compound, symmetry, functional, DOS within ~0.4 eV of E_F [states/eV per atom], Voigt–Reuss–Hill shear modulus [GPa], Young's modulus E in the Hill approximation [GPa], C11 [GPa], C12 [GPa], C13 [GPa]
PdRhNi2AsP, "P4mm, no. 99", PBEsol, 0.473, 35.55, 100.8, 220.8, 202.4, 164.2